r2SCAN+U+rVV10 run on ScCrF5 [P-1] (remark: the magnetic order is undecided) finished: net magnetic moment = 0.00 μB/atom
DFT (r2SCAN) run on LiSi2B [C2221] finished: density = 2.34 g/cm³, energy above competing phases = 78 meV/atom, cohesive energy = 4.36 eV/atom
DFT (r2SCAN) run on K3LiSb4O12 [R3] finished: density = 4.36 g/cm³, energy above competing phases = 24 meV/atom, cohesive energy = 4.20 eV/atom
r2SCAN+rVV10 run on PbCu(OH)4 [Pc] finished: formation energy = -1.01 eV/atom
DFT (r2SCAN) run on MnCo2PdN [P4/mmm] finished: volume = 11.4 Å³/atom
hybrid DFT (HSE06) run on Cs2KSmCl6 [Fm-3m] (remark: 4f levels left out) finished: computed band gap = 6.53 eV
r2SCAN+rVV10, from the elastic constants run on RbBe3H7 [P1] finished: longitudinal sound speed of a polycrystal = 5.08 km/s, shear sound speed of a polycrystal = 3.04 km/s, Debye temperature from the elastic constants = 449 K
spin-polarised G0W0@r2SCAN run on MnB2O4 [C2/c], start: r²SCAN finished: margin from the conduction edge up to the lowest empty d level by G0W0 from r2SCAN = 0.00 eV
r2SCAN+U run on LiTl9Mn3F24 [Pmm2] finished: volume = 16.9 Å³/atom
DFT (r2SCAN) run on RbAuSe3 [C2/c] finished: volume = 31.3 Å³/atom
DFT (PBE) run on Cu2Cr2B2O11 [C2/m] finished: volume = 15.1 Å³/atom
GW (G0W0@r2SCAN) run on TiSnS3 [Pnma], start: r²SCAN finished: computed band gap = 0.95 eV
r2SCAN+rVV10 run on RuOF2 [Pm] finished: largest atomic moment = 0.94 μB, magnetisation = 0.00 T, lead of parallel spins over the best other order = -154 meV per magnetic atom
hybrid DFT (HSE06) run on strontium nitride fluoride [Fd-3m] finished: computed band gap = 2.45 eV
r2SCAN+U run on Rb3CoCl5 [I4/mcm] finished: density = 2.97 g/cm³, energy above competing phases = -7 meV/atom
DFT (r2SCAN) run on Sr2Lu2O5 [P21/m] finished: volume = 14.8 Å³/atom